Computed values

orthorhombic NbRb3O4 (space group Pnma) / r²SCAN / formation energy per atom: -2.4 eV/atom
orthorhombic AlLiC (space group Pnma) / r²SCAN / formation energy per atom: -0.2 eV/atom
monoclinic ordered Mg1.5Cd0.5RhCuSb2 (space group Pm) / r2SCAN+rVV10 / formation energy per atom: -0.4 eV/atom
Cd5(SH)2S3BrCl (space group Cm) / HSE06+D3 / formation energy per atom: -0.7 eV/atom
rhombohedral Zr3CN5 (space group R3m) / r²SCAN / formation energy per atom: -1.3 eV/atom
triclinic Al2HgTeSe3 (space group P1) / r2SCAN+rVV10 / formation energy per atom: -0.7 eV/atom
Hf4Nb8TlSi12Sb8Te4 (space group Cmmm) / r2SCAN+rVV10 / formation energy per atom: -0.6 eV/atom
monoclinic HgMg3B6O13 (space group Cm) / r²SCAN / formation energy per atom: -2.5 eV/atom